Computed values

Q: What does HSE06 hybrid DFT give for germanium substituting for yttrium neighboring aluminum substituting for yttrium in cubic Y₂O₃ (Ia3̄) (charge 0, spin 1/2, on the Y site with 6 O at a mean 2.28 Å and the Y site with 6 O at a mean 2.28 Å, about C1 symmetry, nucleus: O with 1 Ge at 1.89 Å and 3 Y at 2.37 to 2.47 Å, 1.89 Å from the atom with the most spin) (remark: this charge is never the stable one)?
A: The site-projected net spin of p character (PAW sphere) is 0.081 electrons.

Q: What does TASK on r²SCAN geometries give for bulk BP (F-43m) in which Sn substitutes for 3.12% of the B (N_Sn = 1.3×10²¹ cm⁻³) (neutral dopants on a regular lattice, r2SCAN cell of the dopant-free crystal, SOC off) (remark: not checked against measurements)?
A: The penetration of the Fermi level into the conduction band of the impurity-free host with as many electrons in a uniform positive background is 0.318 eV.

Q: What does r2SCAN meta-GGA give for a Zn atom (bonded to 4 O; 3.00 Å from the defect) at interstitial H (charge -1; as H on metal; nearest metals Zn at 1.6 Å, Zn at 1.7 Å, Zn at 2.8 Å, Zn at 2.8 Å and Ga at 3.0 Å) in amorphous phase of In-Ga-Zn-O with 2:1:3 cation stoichiometry (remark: not checked against measurements; a learned potential made the glass; usually not the lowest form at this charge; without the cell's charged background, about 0.2 eV higher per unit of positive charge; with the core hole its sign may differ)?
A: The ΔE_B(Zn 1s, initial state) with respect to the pristine-film Zn average is 0.26 eV and the defect-induced initial-state shift in the Zn 1s binding energy of the same atom is -0.06 eV.

Task: estimate the HSE06 on r²SCAN geometries result for an In atom (bonded to 5 O; to 6 O without the defect; 2.11 Å from the defect) at an O vacancy (charge 0; the missing O was bonded to 2 In and 2 Ga; nearest metals In at 1.7 Å, Ga at 1.7 Å, In at 2.1 Å, Ga at 2.9 Å and Ga at 3.6 Å) in amorphous indium gallium oxide with an atomic In:Ga ratio of 2:1 (remark: such values missed their lab check, which had only other elements; a learned potential made the glass; includes a lasting rearrangement of the glass).
Answer: C_Q (e²qQ/h) of ¹¹⁵In 264 MHz

Task: estimate the PBEsol at r²SCAN's lattice result for oxygen substituting for arsenic neighboring boron substituting for gallium in zinc-blende GaAs (F4̄3m) (charge +1, Cs symmetry, local vibrational mode: the 3rd highest of 4) (remark: the structure may be metastable in r2SCAN).
Answer: harmonic frequency calculated in the 64-atom host supercell with one k-point 443 cm⁻¹

Q: What does HSE06 on r²SCAN geometries give for an ordered alloy with Ge on 1 of 8 In sites in InP (F4̄3m) (charge-neutral In₇GeP₈ cell with F4̄3m symmetry, sheared on the (111) plane in the [112̄] direction, remaining stresses relaxed to zero) (remark: not checked against measurements; earlier instabilities weren't tested)?
A: The ideal shear strength τ_max (estimated at the strain where the r2SCAN stress peaks) is 4.16 GPa.

Q: What does rev-vdW-DF2 give for WBr5 adsorbed on Si-terminated tetragonal WSi2(112) precovered with 7.2 H per nm² (1.24 nm² cell) (remark: this method missed its lab check on clean surfaces; the layer rearranges into a higher form than its reference, and a lower one may exist)?
A: The binding energy to the surface (negative if bound) is -1.87 eV and the ΔΔE_ads vs. clean surface (positive = weaker binding) is 1.55 eV.

Q: What does r²SCAN ΔSCF give for Hf on Ga's site next to interstitial O in beta-Ga2O3 (C2/m) (charge +1, on the Ga site with 6 O at 1.94 to 2.07 Å and the O site with 3 Ga at 1.84 to 1.94 Å, atom: Hf with 7 O at 2.03 to 2.18 Å, part of the defect) (remark: such values missed their lab check, which had only other elements; the frozen core may make Hf's shifts 10 to 20% too large)?
A: The Hf 4f XPS chemical shift vs. Hf on the Ga site (q = +1) is -0.03 eV, the Hf 4f BE shift due to initial-state effects, relative to the Hf-on-Ga defect at q = +1 is 0.02 eV and the core-hole screening contribution to the Hf 4f binding-energy shift with respect to substitutional Hf_Ga with charge +1 is -0.05 eV.

Q: What does LAK on r²SCAN geometries give for an O atom (bonded to 3 Ga; 2.90 Å from the defect) at interstitial H (charge -1; as H on metal; nearest metals Ga at 1.5 Å, Ga at 2.5 Å, Ga at 2.8 Å, Ga at 3.0 Å and Ga at 3.1 Å) in amorphous gallium zinc oxide with an atomic Ga:Zn ratio of 2:1 (remark: such values missed their lab check; a learned potential made the glass; usually not the lowest form at this charge)?
A: The nuclear quadrupole coupling constant C_Q of ¹⁷O is 5.01 MHz.

Task: estimate the ωB97M-V/C-PCM//B3LYP-D4 result for the aqueous cleavage of the Ga-O bond of Ga(OH)2(H2O)-OSn(OH)3 (a cluster model of an oxide of In, Ga, Zn or Sn, such as IGZO or ITO) by oxalic acid (explicit solvation by 3 further H2O, 1 mol dm⁻³ etchant, mechanism in which the metal first coordinates the new ligand) (remark: this method missed its lab check; the metal has fewer neighbors than in many solids, so may react far more easily than its film; the metal may hold too few waters; ωB97M-V's barriers on metals are below measured ones; forms with a further bridge, which can be much lower, were left out).
Answer: Gibbs free energy of activation ΔG‡ at 25 °C for the greatest climb from the reactants or any previously reached minimum 52.0 kJ mol⁻¹ and log10 of the pseudo-first-order Eyring rate constant per bond in s⁻¹ at 25 °C and 1 mol/L etchant 3.7

Task: estimate the rev-vdW-DF2 result for the reaction ZrF* + H* → Zr* + HF* on Si-terminated ZrSi2(021) (axes c < a < b) (remark: the saddle is only one stage's, and another may be higher; DFT didn't follow the whole path).
Answer: stretched Zr-F bond length in the TS geometry (bond breaking) 3.84 Å, transition-state F–H distance for the bond being formed 0.95 Å, ν_imag of the transition state (magnitude, slab frozen) 31 cm⁻¹, net atomic Bader charges summed over the adsorbate in the transition state 0.96 e and ZPVE correction to the forward barrier height 0.05 eV

Task: estimate the harmonic transition-state theory on optB88-vdW//rev-vdW-DF2 result for AlHI₂* → AlHI* + I* on Al/Cu-terminated θ-CuAl₂(101) (remark: the same calculation in rev-vdW-DF2 missed its lab check on barriers).
Answer: log10(k_1/s⁻¹), forward step, T = 200 °C 12.3, log10(k_1/s⁻¹), forward step, T = 300 °C 12.3, log10(k_1/s⁻¹), forward step, T = 400 °C 12.3, 300 °C reverse rate constant per site at unit coverages, log10(k/s⁻¹) 11.8 and log10 of the reactive sticking coefficient at 300 °C 0.0

Q: What does r2SCAN meta-GGA give for the P_Si–H complex near the interface between SiO₂ and the polar faces of 4H-SiC (5.8 Å from the SiO₂/4H-SiC(0001) Si-face interface (interface 1), on the 4H-SiC side) (remark: one site in one model; the passivant doesn't stay bonded at the defect; the same calculation in HSE06 missed its lab check)?
A: The E(+2/0) − E_V in terms of the 4H-SiC valence band edge is 1.00 eV.

Task: estimate the HSE06 on r²SCAN geometries result for a Zn atom (bonded to 4 O at 1.88 to 2.21 Å) in amorphous gallium zinc oxide with an atomic Ga:Zn ratio of 1:2 (defect-free, melt-quenched sample 5) (remark: such values missed their lab check; a learned potential made the glass).
Answer: ⁶⁷Zn NQCC (C_Q) 32.7 MHz

Q: What does r2SCAN meta-GGA give for Sc on Hf's site next to Sc on Hf's site in monoclinic HfO2 (P21/c) (charge 0) (remark: such values missed their lab check)?
A: The initial-state chemical shift of the oxygen 1s binding energy for one atom 1.2 Å from the centre of the defect, referenced to the perfect lattice is -0.19 eV, the initial-state chemical shift of the oxygen 1s binding energy for one atom 1.9 Å from the centre of the defect, referenced to the perfect lattice is 2.44 eV, the initial-state chemical shift of the oxygen 1s binding energy for one atom 2.4 Å from the centre of the defect, referenced to the perfect lattice is -0.23 eV, the initial-state chemical shift of the oxygen 1s binding energy for one atom 2.7 Å from the centre of the defect, referenced to the perfect lattice is -0.13 eV, the initial-state chemical shift of the oxygen 1s binding energy for one atom 2.8 Å from the centre of the defect, referenced to the perfect lattice is -0.16 eV and the initial-state ΔE_B(O 1s) w.r.t. perfect crystal (avg. of 2 atoms at r = 3.0 Å from defect center, lower-valued of 2 site types at this r) is -0.17 eV.

Q: What does LAK with a full core hole on r²SCAN geometries give for an O atom (neighbours In at 2.10 Å (which has 5 O), In at 2.14 Å (5 O), In at 2.19 Å (5 O); 3.18 Å from the defect) at an O vacancy (charge +2; the missing O was bonded to 3 In; nearest metals In at 2.3 Å, In at 2.5 Å, In at 3.2 Å, In at 3.6 Å and In at 3.7 Å) in amorphous indium zinc oxide with an atomic In:Zn ratio of 5:1 (broadened by 1 eV, energy scale aligned to the experimental peak of ZnO) (remark: such values missed their lab check; a learned potential made the glass; includes a lasting rearrangement of the glass)?
A: The X-ray absorption onset E_onset at the O K edge (0.25 Mb criterion) is 530.72 eV, the O K-edge absorption centroid position in the 528–548 eV window is 538.06 eV, the 1st peak energy in O K-XANES (of 7 peaks) is 531.8 eV, the O K-edge absorption peak energy (2nd of 7 peaks) is 533.6 eV, the energy position of peak 3 of 7 in the O K-edge absorption spectrum is 535.1 eV and the energy position of peak 4 of 7 in the O K-edge X-ray absorption near-edge structure is 537.0 eV.

Q: What does r²SCAN-D4/SMD//B3LYP-D4 with no outer waters give for the aqueous conversion of [SiO2(C6H5O3)(OH)]²⁻ (tetrahedral, singlet, ligand bound by 1 phenolic O) to [Si(C6H5O3)(OH)5]²⁻ (octahedral, singlet, ligand bound by 1 phenolic O) (balanced by liquid water; ligand, in any protonation state: maltolate) (remark: not checked against measurements)?
A: The standard Gibbs energy change (ΔG°, 25 °C) is 18.3 kJ mol⁻¹.

Task: estimate the r²SCAN on HSE06 geometries result for phosphorus substituting for silicon neighboring phosphorus substituting for silicon in sinoite (Si₂N₂O) (q = -1, S = 1/2, approximately C1 symmetry) (remark: this charge is never the stable one).
Answer: net spin magnetization summed over all N sites 0.13 electrons, net spin magnetization summed over all O sites 0.15 electrons, net spin magnetization summed over all P sites 0.68 electrons and net spin magnetization summed over all Si sites 0.05 electrons

Task: estimate the PBEsol + non-self-consistent spin-orbit coupling on rescaled r²SCAN geometries result for a free-standing 0.45 nm diameter [111] nanowire of cubic OsAl (Pm3̄m) (longitudinal transport at 300 K, one 6-atom Al₃Os₃ unit per period) (remark: not checked against measurements).
Answer: Sharvin conductance at a Fermi-level offset of -0.2 eV 3.56 G₀, Sharvin conductance at a Fermi-level offset of -0.1 eV 3.97 G₀, Sharvin conductance at a Fermi-level offset of +0.1 eV 3.99 G₀ and Sharvin conductance at a Fermi-level offset of +0.2 eV 3.82 G₀

Task: estimate the optB88-vdW//rev-vdW-DF2 result for Ni(CH₂CHCH₂)₂ adsorbate on delta-Ni₂Si(100) indexed with b < a < c, Ni termination, precovered with H at 7.6 nm⁻² (in-plane cell area 1.05 nm²) (remark: the same calculation in rev-vdW-DF2 missed its lab check on clean surfaces; it binds differently on the clean surface).
Answer: ΔΔE_ads vs. clean surface (positive = weaker binding) 0.49 eV

Task: estimate the RPBE result for hydrogen at the coincidence-lattice interface of copper (111) with the nitrogen-terminated (0001) face of WC-type TaN (areal solute density 1/0.66 nm⁻², commensurate 4:3 surface cells, θ = 30°, ε(TaN) = -0.6%, -0.6%) (remark: the same calculation in r2SCAN missed its lab check; an idealized interface, with no sites tried inside the TaN; the fracture surfaces are metastable).
Answer: change in Griffith work of interfacial separation per solute atom (Rice-Wang, negative if embrittling), solute on the copper fracture surface -0.06 eV

Q: What does LAK on r²SCAN geometries give for a Zn atom (bonded to 5 O; 3.90 Å from the defect) at an O vacancy with one H 3.6 Å away (charge -1; as H on metal; the missing O was bonded to 2 In and 1 Zn; the metals nearest to the vacant site are In at 1.6 Å, In at 2.1 Å, In at 2.2 Å, Zn at 2.6 Å and Zn at 3.1 Å) in amorphous phase of In-Ga-Zn-O with 3:1:1 cation stoichiometry (remark: such values missed their lab check; a learned potential made the glass; it may ionize in a larger cell; metals trap two of the electrons, and in HSE06 such forms are almost never as stable as charge +1)?
A: The ⁶⁷Zn NQCC (C_Q) is 25.0 MHz.

Q: What does r²SCAN on r²SCAN+rVV10 geometries give for a free-standing (111) slab of monoclinic (P21/c) Hf₀.₅Zr₀.₅O₂ with 6 cation layers (Hf and Zr in alternate planes, bare, doped with 1 La for Hf and 1 interstitial H per 49 Å² cell, dopants in the outermost cation layer) (remark: the same calculation in r2SCAN+rVV10 missed its lab check)?
A: The segregation energy relative to the film center (negative if favorable) is -2.789 eV per La.

Task: estimate the HSE06 on r²SCAN geometries result for an In atom (bonded to 6 O at 2.04 to 2.31 Å) in amorphous phase of In-Ga-Zn-O with 3:2:1 cation stoichiometry (defect-free, melt-quenched sample 4) (remark: such values missed their lab check, which had only other elements; a learned potential made the glass).
Answer: C_Q (e²qQ/h) of ¹¹⁵In 112 MHz